Simulation summary

SnGeC2Si8 (space group Cm, no. 8) was studied in r²SCAN (remark: doubtful: the cell and its end members may not have kept one structure), where its energy of mixing from SnGe3Si8 and SnC3Si8 in the P1 structure equals 169.6 meV/atom.
SnGe2CSi8 (space group Cm) was studied in PET-OMat-S (machine-learned potential) (remark: doubtful: the cell and its end members may not have kept one structure), where its energy of mixing from SnGe3Si8 and SnC3Si8 in the P1 structure equals 83.67 meV/atom.